Calculated properties

Formula, Symmetry, System, Theory, Remark, Result
"O-deficient, Ba-doped monoclinic Hf₀.₅Zr₀.₅O₂ (P21/c), 3.12% of cation sites holding Ba and 1.56% of O sites empty for charge neutrality", -, "polar-phase (001) in-plane lattice, ε∥ = -1%, this phase in its lowest-energy epitaxial orientation, single quasirandom Zr₁₆Hf₁₅BaO₆₃ supercell", DFT-r2SCAN, not checked against measurements, shortest pseudocubic lattice parameter 5.004 angstrom; intermediate axis length of the pseudocubic unit cell 5.235 angstrom; length of the longest pseudocubic cell edge 5.342 angstrom
a-Al₂O₃ with an OH site density of 7.2 sites/nm², -, "pivalic acid adsorbed, supercell area of 1.11 nm²", optB88-vdW//r²SCAN+rVV10, not checked against measurements; includes a surface proton's move; one patch of a glass that a learned potential made; the slab has a lower form, energy change on adsorption of the intact molecule (negative if bound) -1.57 eV
amorphous Si₃N₄ with 4.3×10¹⁴ cm⁻² NH₂ and 4.3×10¹⁴ cm⁻² NH, -, "reaction C2H7ClNSi* + H* → C2H8ClNSi at a full inhibitor layer of dichlorodimethylsilane (bound by SiMe2Cl2 + H* → SiC2H6Cl* + HCl; 2.6 per nm²), supercell area of 1.16 nm²", transition-state theory on HSE06-D3(BJ)//r²SCAN+rVV10, r2SCAN+rVV10 missed its lab check on layers' densities and losses; its edge-sharing tetrahedra may be unusually reactive; one patch of a glass that a learned potential made; the products lie above the transition state; the slab has a lower form, Arrhenius Ea of the forward reaction at 250 °C 2.31 eV; log10(kf/s⁻¹) at 250 °C -9.1
"dried amorphous SiO2, with strained, exposed Si and 1.4 free OH per nm²", -, "N atom (in C2H6N; bonded to 2 C, and to Si of the surface) of reacted Mo(NMe2)4 (split into C6H18MoN3 (on O) and C2H6N (on Si)), coverage 0.69 per nm²", r²SCAN on r²SCAN+rVV10 geometries, "one small patch, and a learned potential made the glass; the surface is metastable, as it has a lower form; other products may be lower", "atoms-in-molecules (AIM) charge on N in the ground state -1.58 e; Bader charge on core-ionised N, counting the hole's positive charge -1.33 e; ΔN_Bader of the adsorbate (core-hole state minus ground state, overestimates charge transfer) 0.15"
cubic diamond (C), -, "substitutional O dopant adjacent to a substitutional As dopant (O_C–As_C), charge +1, atom: C with 1 O at 1.42 Å and 3 C at 1.49 to 1.59 Å, 1.4 Å from the defect", PBEsol ΔSCF on r²SCAN geometries, such values missed their lab check, change in carbon 1s binding energy from its perfect-crystal value 2.65 eV
the reaction SiH3OC(CH3)(CHC(CH3)(O))* → SiH2OC(CH3)(CHC(CH3)(O))* + H* on Si-terminated NiSi2(111), -, -, rev-vdW-DF2, "this method missed its lab check; a lower, chelated state may have been missed", activation energy from the adsorbed reactant 0.76 eV
zinc-blende Ge₀.₅Si₀.₅, F4̄3m, "Hf replacing Ge (Hf_Ge), ordered host, charge-neutral defect with hafnium relaxed off-center", HSE06 (partly with r²SCAN force constants) + T-matrix and Boltzmann transport, "the same calculation in r2SCAN missed its lab check; from a small supercell, whose images affect the defect strongly; the real, disordered material conducts heat much less well", critical defect density nc for a 10% loss of lattice thermal conductivity (LTC) at room temperature 7.4e+17 cm⁻³; critical defect density nc for a 50% loss of lattice thermal conductivity (LTC) at room temperature 1.4e+19 cm⁻³
B2 HfOs, -, r2SCAN-relaxed structure, DFT-PBEsol, -, mean Fermi velocity vF 9.10 ×10⁵ m/s
wurtzite GaN doped with 50% Y on the cation sites, -, "σ = 0, single SQS configuration, Ga₂₄Y₂₄N₄₈", r²SCAN+rVV10, -, V per cation 28.66 Å³; c/a ratio 1.456; ū (cell-averaged internal parameter) 0.4097
gaseous GeCl(NMe2), -, name: chloro(dimethylamido)germanium, ωB97X-D3(BJ), -, ZPE correction 2.295 eV
hydrogen-terminated silicon (100)-(2×1) with one hydrogen atom at each end of every dimer, -, "band of the antisymmetric deformation of CH3 bonded to C (2 modes per cell) at the reacting site after the step Si-H* + Si(nPr)Cl3 → Si-Si(nPr)Cl2* + HCl, simulation cell of 1.2 nm²", rev-vdW-DF2, not checked against measurements; the product may have lower forms, IR band intensity per simulation cell (electric field along the surface normal) 4.9 km/mol
zinc-blende GaAs, F4̄3m, Ni interstitial defect (Niᵢ), DFT-HSE06, "a lower state may be missing; spin-orbit coupling matters here, and is left out; less sure for a partly filled d or f shell; this method missed its lab check", ε(0/+) − Ev 0.62 eV; Ec − ε(0/+) 0.74 eV
amorphous In-Zn oxide (In:Zn = 1:3), -, "O atom (neighbours Zn at 1.94 Å (which has 4 O), Zn at 1.96 Å (3 O), Zn at 2.16 Å (5 O), In at 2.27 Å (6 O); 2.52 Å from the defect) at an O vacancy (charge +2; the missing O was bonded to 1 In and 3 Zn; nearest metals Zn at 2.1 Å, In at 2.2 Å, Zn at 2.3 Å, Zn at 2.4 Å and In at 3.4 Å), 1 eV broadening, energy scale calibrated to ZnO's measured peak", LAK with a full core hole on r²SCAN geometries, such values missed their lab check; a learned potential made the glass; includes a lasting rearrangement of the glass, O K-edge absorption onset at a cross section of 0.25 Mb 531.46 eV; centre of gravity of the oxygen K-edge X-ray absorption spectrum over 528–548 eV 538.34 eV; oxygen K-edge absorption peak energy (1st of 4 peaks) 533.6 eV; photon energy of O K-edge absorption peak 2 of 4 536.9 eV; oxygen K-edge NEXAFS peak position (3rd peak out of 4) 538.8 eV; energy position of peak 4 of 4 in the O K-edge X-ray absorption near-edge structure 545.8 eV
SiO₂/Si(110), -, Si atom (bonded to 2 O at 1.64 to 1.67 Å and 2 Si at 2.33 to 2.38 Å; 2.4 Å from the defect's centre; 0.8 Å into the Si from the interface) at a Si vacancy (charge -1; spin moment 1 μB; 1.0 Å into the Si from the interface) in a stack, HSE06 ΔSCF, atoms' shifts narrowly missed their lab check; one small model of the interface; the mean of any spin-split line; the frozen core made Si's shifts 12% too large in test molecules, "ΔBE (Si 2p, same atom, with defect minus without) 0.69 eV"
"free-standing HfO₂ slab (parent phase: polar orthorhombic Pca21, orientation: (110), cation layers: 8)", -, "polar along c, each face carrying 4 H₂O per 36 Å² surface cell", r²SCAN+rVV10, not checked against measurements, mean cation–O bond length for 3-coordinate O at the surface 2.08 angstrom; average Bader charge of 3-fold coordinated surface O -1.31 e; average M–OH bond length for surface OH coordinated to 1 cation 2.11 angstrom; average Bader charge on surface OH species coordinated to 1 metal atom -0.69 e; mean cation–OH bond distance for 2-fold coordinated OH at the surface 2.17 angstrom; average q_Bader of surface OH bound to 2 cations -0.69 e
gas-phase dissociative electron attachment e⁻ + GaMeCl → GaMe + Cl⁻, -, -, r²SCAN-D4//ωB97X-D3(BJ), not checked against measurements, thermodynamic energy threshold E_thr at 0 K -0.40 eV